Computed values

1. CsSn in P-43n, temperature: 300 K: r²SCAN frequency below which phonons contribute 50% of κL in 100 nm grains 12 cm^-1, frequency below which phonons contribute 90% of κL in 100 nm grains 28 cm^-1
2. α-MnSO4: HSE optical permittivity ε_opt 2.73, index of refraction (n) 1.65, optical birefringence 0.012, reflectance in the transparent region below the gap 0.060, electronic part of the polarisability (αel) 6.35 Å³ per formula unit